Calculated properties

Calculations on Ge7Si [P-4m2] (+2% uniaxial strain along [100]) with r2SCAN meta-GGA (remark: without LO-TO splitting) yield a maximum zone-center phonon frequency (no LO-TO splitting) of 394 cm^-1.

With SevenNet-l3i5 (machine-learned potential), we obtain for Ga₃In₄P₆Sb [R3m] (remark: without LO-TO splitting) a maximum zone-center phonon frequency (no LO-TO splitting) of 355 cm^-1.

Calculations on GeMnRhTi [F-43m] with BEEF-vdW (remark: without LO-TO splitting) yield a maximum zone-center phonon frequency (no LO-TO splitting) of 253 cm^-1.

With DFT (PBEsol), we obtain for La4SnPTe2 [P2/m] (remark: without LO-TO splitting) a maximum zone-center phonon frequency (no LO-TO splitting) of 216 cm^-1.